First-principles data

At the PBEsol level, a sheet of In2TeSe (uniaxially strained in-plane by -1%, normal to a shortest lattice vector) (remark: doubtful) shows an ionization energy of 5.2 eV.